{"compound": "AuCd", "space_group": "P-6m2", "system": "(11-20) face, 7.6-Å-thick slab", "method": "PBE+D3", "remark": "doubtful: it includes the strain energy of another functional's geometry", "E_surf [J m⁻²]": 1.26}
{"compound": "fct FePt", "system": "neutral Fe antisite on the Pt site, 32-atom supercell", "method": "PBEsol", "DOS within ~0.4 eV of EF [states/eV per atom]": 0.834, "spin polarization near the Fermi level [%]": -36.62, "total magnetization of the cell [μ_B]": 53.85, "highest spin moment of any atom [μ_B]": 2.867}
{"compound": "schiavinatoite (BNbO4)", "method": "HSE06@PBE", "calculated largest Eg near the Fermi energy [eV]": 4.955, "calculated gap between the highest occupied and lowest unoccupied levels [eV]": 4.955}
{"compound": "NiPdSi4", "space_group": "R-3m", "system": "(11-20) face, 3.9-Å-thick slab", "method": "PBEsol", "average nearest-neighbour interatomic distance [Å]": 2.352, "slab thickness d between the centres of the outermost atoms [Å]": 2.251, "min. internuclear distance [Å]": 2.284}